Simulation summary

RPA@PBEsol gives TaTiMn4Al2 (P4/mmm) (remark: doubtful: it includes the strain energy of another functional's geometry) a mixing energy relative to TiMn2Al and TaMn2Al in the Fm-3m structure of -8.716 meV atom⁻¹.